First-principles data

Crystal	Symmetry	Method	Bulk modulus [GPa]
Be1 H1 Sb1 Sr1	P3m1, no. 156	PET-OMAD-S (machine-learned potential)	50